Computed values

Compound; Symmetry; Functional; Remark; Energy of mixing from Se and S in the C2/c structure [meV/atom]
Se3S5; P1, triclinic; HSE06+D3(BJ); doubtful: it includes the strain energy of another functional's geometry; 30.66